HF attack on a SiF3-OSi(OH)F2 cluster representing SiO2 with Si–O bond rupture in aqueous medium, extra explicit waters: 3, etchant: 1 M, mechanism: associative | r²SCAN-D4/SMD//B3LYP-D4 (remark: this method missed its lab check) | Gibbs energy ΔG of the fourth TS (silicon–oxygen bond cleavage and hydrogen transfer) relative to the separate reactants at 25 °C 0.9 kJ/mol | free energy of the product complex with respect to the isolated reactants at 25 °C -0.5 kJ/mol
the aqueous cleavage of the Ge-O bond of Ge(OH)2F-OSiH3 (a cluster model of SiGe's oxide) by HF2⁻, 3 further explicit waters, etchant at 1 mol/L, associative path | ωB97M-V/SMD//B3LYP-D4 (remark: this method missed its lab check) | ΔG(isolated reactants → Ge–O cleavage TS4) at 25 °C -1.8 kJ/mol | free energy of the product complex with respect to the isolated reactants at 25 °C -18.6 kJ/mol
H3PO4-assisted SiF3-N(SiH3)2 + H2O reaction (aqueous Si–N cleavage, silicon nitride cluster model), extra explicit waters: 3, etchant: 1 M, mechanism: associative | ωB97M-V/C-PCM//B3LYP-D4 (remark: this method missed its lab check) | ΔG(isolated reactants → Si–N cleavage TS4) at 25 °C 19.9 kJ/mol | free energy of the product complex with respect to the isolated reactants at 25 °C -1.5 kJ/mol
aqueous cleavage of the B-N bond of B(OH)2-NHBH2 (a cluster model of boron nitride) by HF with H3O⁺, with 3 extra water molecules treated explicitly, 1 mol L⁻¹ preassembled etchant, via an associative pathway | ωB97M-V/C-PCM//B3LYP-D4 (remark: this method missed its lab check) | Gibbs energy ΔG of the fourth TS (boron–nitrogen bond cleavage and hydrogen transfer) relative to the separate reactants at 25 °C 34.3 kJ/mol | free energy of the product complex with respect to the isolated reactants at 25 °C -9.0 kJ/mol
bond-breaking attack of water aided by ethylenediamine on the Si–Si bond of the Si model cluster Si(SiH3)F2-SiH3 in aqueous solution, extra explicit waters: 3, etchant: 1 M, mechanism: associative | ωB97M-V/C-PCM//B3LYP-D4 (remark: this method missed its lab check) | G_rel of the 4th TS (H transfer, 25 °C, zero at separated reactants) -3.5 kJ/mol | free energy of the product complex with respect to the isolated reactants at 25 °C -142.1 kJ/mol
aqueous reaction Si(NH2)F2-N(SiH3)2 + F⁻ (Si–N cleavage, SiN_x cluster model), extra explicit waters: 3, etchant: 1 M, mechanism: associative | PBE0-D3(BJ)/SMD//B3LYP-D4 (remark: this method missed its lab check) | Gibbs energy ΔG of the fourth TS (silicon–nitrogen bond cleavage and hydrogen transfer) relative to the separate reactants at 25 °C 36.1 kJ/mol | free energy of the product complex with respect to the isolated reactants at 25 °C -24.6 kJ/mol
neutral aqueous hydrolysis of Si(OH)F2–OSiH3 (a cluster mimicking SiO2) at the Si–O bond, 3 additional explicit water molecules, pure water, associative mechanism | ωB97M-V/SMD//B3LYP-D4 (remark: this method missed its lab check) | ΔG(isolated reactants → Si–O cleavage TS4) at 25 °C 41.1 kJ/mol | free energy of the product complex with respect to the isolated reactants at 25 °C 18.8 kJ/mol
the aqueous cleavage of the Ge-O bond of Ge(OH)2F-OGe(OH)3 (a cluster model of GeO2) by acid hydrolysis with H3O⁺, 3 further explicit waters, etchant at 1 mol/L, associative path | ωB97M-V/SMD//B3LYP-D4 (remark: this method missed its lab check; probably too high, as the hydronium must stay beside the bond) | ΔG(isolated reactants → Ge–O cleavage TS4) at 25 °C 49.0 kJ/mol | free energy of the product complex with respect to the isolated reactants at 25 °C 37.5 kJ/mol
aqueous cleavage of the Al-O bond of Al(OH)2(H2O)-OSi(OH)3 (a cluster model of a silicate of Al) by HF2⁻ with NH4⁺, extra explicit H2O: 3, etchant: 1 mol/L, preassociated, pathway: metal binds incoming ligand first | ωB97M-V/C-PCM//B3LYP-D4 (remark: this method missed its lab check; in ωB97M-V/SMD it lies below a neighboring minimum, so is no barrier from that side; includes the metal's uptake of water; the metal may hold too few waters; forms with a further bridge, which can be much lower, were left out) | ΔG(isolated reactants → Al–O cleavage TS4) at 25 °C -59.5 kJ/mol
scission of the Si-N bond of Si(NH2)(OH)2-N(SiH3)2 (a Si3N4 model cluster) by OH⁻ in aqueous solution, extra explicit waters: 3, etchant: 1 M, mechanism: associative | ωB97M-V/SMD//B3LYP-D4 (remark: this method missed its lab check) | ΔG(isolated reactants → Si–N cleavage TS4) at 25 °C 45.0 kJ/mol | free energy of the product complex with respect to the isolated reactants at 25 °C -23.6 kJ/mol
combined attack by HF(aq) and H3O⁺(aq) on the SiON model cluster Si(OSiH3)2(NH2)-OSiH3 with rupture of the Si–O bond, with 3 extra water molecules treated explicitly, 1 mol L⁻¹ preassembled etchant, via an associative pathway | r²SCAN-D4/SMD//B3LYP-D4 (remark: this method missed its lab check) | ΔG(isolated reactants → Si–O cleavage TS4) at 25 °C -8.5 kJ/mol | free energy of the product complex with respect to the isolated reactants at 25 °C -30.5 kJ/mol
cleavage of the Ge–O bond by aqueous HF2⁻ in the GeCl3-OGeH3 cluster model of GeO2, extra explicit waters: 3, etchant: 1 M, mechanism: associative | ωB97M-V/C-PCM//B3LYP-D4 (remark: this method missed its lab check) | ΔG(isolated reactants → Ge–O cleavage TS4) at 25 °C 11.7 kJ/mol | free energy of the product complex with respect to the isolated reactants at 25 °C -36.3 kJ/mol
H3PO4 attack on a Ti(OH)3-OTi(OH)3 cluster representing TiO2 with Ti–O bond rupture in aqueous medium, 3 added explicit waters, c(etchant) = 1 mol/L, via initial addition of the new group to the metal | ωB97M-V/C-PCM//B3LYP-D4 (remark: this method missed its lab check; in ωB97M-V/SMD it lies below a neighboring minimum, so is no barrier from that side; includes the metal's uptake of water; the metal may hold too few waters; forms with a further bridge, which can be much lower, were left out) | ΔG(isolated reactants → Ti–O cleavage TS4) at 25 °C 10.9 kJ/mol
wet-etch reaction in which aqueous HF2⁻ breaks the Si-Si bond of silicon modeled as a Si(SiH3)F2-SiH3 cluster, extra explicit waters: 3, etchant: 1 M, mechanism: associative | PBE0-D3(BJ)/SMD//B3LYP-D4 (remark: this method missed its lab check; in ωB97M-V/SMD it lies below a neighboring minimum, so is no barrier from that side) | ΔG(TS4) vs. separated reactants (2 H transfers, 25 °C) 27.1 kJ/mol
H2SO4-assisted Si(NHSiH3)3-NH2 + H2O reaction (aqueous Si–N cleavage, silicon nitride cluster model), with 3 extra water molecules treated explicitly, 1 mol L⁻¹ preassembled etchant, via an associative pathway | PBE0-D3(BJ)/SMD//B3LYP-D4 (remark: this method missed its lab check) | ΔG(isolated reactants → Si–N cleavage TS4) at 25 °C -8.5 kJ/mol | free energy of the product complex with respect to the isolated reactants at 25 °C -85.3 kJ/mol
H3O⁺-mediated Si–C bond hydrolysis in SiF3–CH3 (low-k SiCOH cluster model) in aqueous solution, extra explicit waters: 3, etchant: 1 M, mechanism: associative | LC-ωPBE-D3(BJ)/SMD//B3LYP-D4 (remark: this method missed its lab check; probably too high, as the hydronium must stay beside the bond) | Gibbs energy of the fourth transition state relative to the separated reactants (Si-O forms, Si-C breaks and 3 H transfers, 25 °C) 182.0 kJ/mol | free energy of the product complex with respect to the isolated reactants at 25 °C -23.5 kJ/mol
attack of H3PO4(aq) that breaks the Si–N bond of Si(NH2)2F-NHSiH3 (a cluster representing silicon nitride), extra explicit waters: 2, etchant: 1 M, mechanism: associative | ωB97M-V/SMD//B3LYP-D4 (remark: this method missed its lab check; in ωB97M-V/SMD it lies below a neighboring minimum, so is no barrier from that side) | G_rel of the 4th TS (H transfer, 25 °C, zero at separated reactants) -65.0 kJ/mol | ΔG(TS5) vs. separated reactants (H transfer, 25 °C) -63.9 kJ/mol
wet-etch reaction in which aqueous HF2⁻ breaks the Si-Si bond of silicon modeled as a SiHF2-SiH3 cluster, extra explicit waters: 3, etchant: 1 M, mechanism: associative | ωB97M-V/C-PCM//B3LYP-D4 (remark: this method missed its lab check; in ωB97M-V/SMD it lies below a neighboring minimum, so is no barrier from that side) | ΔG(TS4) vs. separated reactants (2 H transfers, 25 °C) 20.3 kJ/mol
ethylenediamine-promoted hydrolytic cleavage of the Si–N bond of Si(NH2)2F-NHSiH3 (a cluster representing silicon nitride) in water, extra explicit waters: 3, etchant: 1 M, mechanism: associative | PBE0-D3(BJ)/SMD//B3LYP-D4 (remark: this method missed its lab check; in ωB97M-V/SMD it lies below a neighboring minimum, so is no barrier from that side) | ΔG(isolated reactants → Si–N cleavage TS4) at 25 °C 16.9 kJ/mol
aqueous reaction Si(NH2)2F-NHSiH3 + F⁻ (Si–N cleavage, SiN_x cluster model), extra explicit waters: 4, etchant: 1 M, mechanism: associative | r²SCAN-D4/SMD//B3LYP-D4 (remark: this method missed its lab check; in ωB97M-V/SMD it lies below a neighboring minimum, so is no barrier from that side) | G_rel of the 4th TS (H transfer, 25 °C, zero at separated reactants) 22.7 kJ/mol
Si–N bond cleavage in Si(NH2)3-N(SiH3)2 (silicon nitride cluster model) via acid hydrolysis with aqueous H3O⁺, extra explicit waters: 3, etchant: 1 M, mechanism: associative | LC-ωPBE-D3(BJ)/SMD//B3LYP-D4 (remark: this method missed its lab check; in ωB97M-V/SMD it lies below a neighboring minimum, so is no barrier from that side) | G_rel of the 4th TS (H transfer, 25 °C, zero at separated reactants) -32.9 kJ/mol
aqueous cleavage of the Si-O bond of Si(OH)2F-OSi(OH)3 (a cluster model of SiO2) by water (helped by NH4⁺), extra explicit waters: 3, etchant: 1 M, mechanism: associative | ωB97M-V/SMD//B3LYP-D4 (remark: this method missed its lab check; in ωB97M-V/SMD it lies below a neighboring minimum, so is no barrier from that side) | ΔG(isolated reactants → Si–O cleavage TS4) at 25 °C 50.1 kJ/mol
scission of the Si-N bond of SiF3-N(SiH3)2 (a Si3N4 model cluster) by HF2⁻ in aqueous solution, extra explicit waters: 3, etchant: 1 M, mechanism: associative | ωB97M-V/C-PCM//B3LYP-D4 (remark: this method missed its lab check) | ΔG(isolated reactants → Si–N cleavage TS4) at 25 °C -42.2 kJ/mol | free energy of the product complex with respect to the isolated reactants at 25 °C -74.6 kJ/mol
silicon nitride wet-etch step in which two HF molecules cleave the Si-N bond of the model cluster Si(NH2)2F-NHSiH3 in water, with 3 extra water molecules treated explicitly, 1 mol L⁻¹ preassembled etchant, via an associative pathway | ωB97M-V/C-PCM//B3LYP-D4 (remark: this method missed its lab check) | ΔG(TS4) vs. separated reactants (2 H transfers, 25 °C) -59.8 kJ/mol | ΔG_IM4 relative to the sum of the isolated reactants (adduct, T = 25 °C) -77.9 kJ/mol | ΔG of TS5 (Si–N cleavage) vs. separated reactants at 25 °C -59.9 kJ/mol | free energy of the product complex with respect to the isolated reactants at 25 °C -142.4 kJ/mol
water-induced splitting of the Si–N linkage of Si(NH2)3-NHSiH3 (a molecular model of silicon nitride) in aqueous media, 3 additional explicit water molecules, pure water, associative mechanism | ωB97M-V/C-PCM//B3LYP-D4 (remark: this method missed its lab check) | ΔG(isolated reactants → Si–N cleavage TS4) at 25 °C 38.6 kJ/mol | free energy of the product complex with respect to the isolated reactants at 25 °C -27.2 kJ/mol
splitting of the Si–N linkage of Si(OSiH3)(NH2)2-NHSiH3 (a molecular model of silicon oxynitride) by a molecule of HF in aqueous media, extra explicit waters: 3, etchant: 1 M, mechanism: associative | PBE0-D3(BJ)/SMD//B3LYP-D4 (remark: this method missed its lab check) | G_rel of the 4th TS (H transfer, 25 °C, zero at separated reactants) -15.2 kJ/mol | ΔG_IM4 relative to the sum of the isolated reactants (adduct, T = 25 °C) -16.0 kJ/mol | ΔG of TS5 (Si–N cleavage) vs. separated reactants at 25 °C -9.9 kJ/mol | free energy of the product complex with respect to the isolated reactants at 25 °C -84.6 kJ/mol
attack of two HF molecules in water that cleaves the Mo–O bond of MoO2(OH)-OMoO2OH (a molecular model of MoO3), extra explicit H2O: 3, etchant: 1 mol/L, preassociated, pathway: metal binds incoming ligand first | ωB97M-V/SMD//B3LYP-D4 (remark: this method missed its lab check; in ωB97M-V/SMD it lies below a neighboring minimum, so is no barrier from that side; includes the metal's uptake of water; the metal may hold too few waters; forms with a further bridge, which can be much lower, were left out) | ΔG(isolated reactants → Mo–O cleavage TS4) at 25 °C 1.3 kJ/mol
joint attack of HF and H3O⁺ in water that cleaves the Ge–O bond of GeF3-OSiH3 (a molecular model of SiGe oxide), with 3 extra water molecules treated explicitly, 1 mol L⁻¹ preassembled etchant, via an associative pathway | LC-ωPBE-D3(BJ)/SMD//B3LYP-D4 (remark: this method missed its lab check; the vibrations don't confirm a saddle) | ΔG(isolated reactants → Ge–O cleavage TS4) at 25 °C 15.4 kJ/mol
scission of the Si-N bond of Si(NH2)2F-NHSiH3 (a Si3N4 model cluster) by HF2⁻ in aqueous solution, extra explicit waters: 2, etchant: 1 M, mechanism: associative | DLPNO-CCSD(T)/CBS//B3LYP-D4 plus ωB97M-V/SMD solvation (remark: this method missed its lab check; in ωB97M-V/SMD it lies below a neighboring minimum, so is no barrier from that side) | G_rel of the 4th TS (H transfer, 25 °C, zero at separated reactants) 12.6 kJ/mol
HF attack on a Si(NH2)3-N(CH3)SiH3 cluster representing SiCN with Si–N bond rupture in aqueous medium, extra explicit waters: 3, etchant: 1 M, mechanism: associative | r²SCAN-D4/SMD//B3LYP-D4 (remark: this method missed its lab check) | ΔG(isolated reactants → Si–N cleavage TS4) at 25 °C -12.5 kJ/mol | free energy of the product complex with respect to the isolated reactants at 25 °C -91.1 kJ/mol
H3PO4-assisted Si(NH2)2(OH)-NHSiH3 + H2O reaction (aqueous Si–N cleavage, silicon nitride cluster model), extra explicit waters: 3, etchant: 1 M, mechanism: associative | PBE0-D3(BJ)/SMD//B3LYP-D4 (remark: this method missed its lab check) | G_rel of the 4th TS (H transfer, 25 °C, zero at separated reactants) -39.9 kJ/mol | ΔG_IM4 relative to the sum of the isolated reactants (adduct, T = 25 °C) -52.9 kJ/mol | ΔG of TS5 (Si–O cleavage) vs. separated reactants at 25 °C -18.0 kJ/mol | G(fifth intermediate, adduct) − G(separated reactants) at 25 °C -56.1 kJ/mol | Gibbs free energy of intermediate 6 (adduct) relative to the separated reactants at 25 °C -22.7 kJ/mol | relative Gibbs energy of adduct IM7 at 25 °C (separated reactants = 0) -38.1 kJ/mol
aqueous cleavage of the Si-O bond of SiF3-OB(OH)3⁻ (a cluster model of borosilicate glass) by HF with H3O⁺, with 3 extra water molecules treated explicitly, 1 mol L⁻¹ preassembled etchant, via an associative pathway | r²SCAN-D4/SMD//B3LYP-D4 (remark: this method missed its lab check) | G_rel of the 4th TS (H transfer, 25 °C, zero at separated reactants) -39.1 kJ/mol | ΔG_IM4 relative to the sum of the isolated reactants (adduct, T = 25 °C) -36.3 kJ/mol | ΔG of TS5 (Si–O cleavage) vs. separated reactants at 25 °C -22.5 kJ/mol | free energy of the product complex with respect to the isolated reactants at 25 °C -39.6 kJ/mol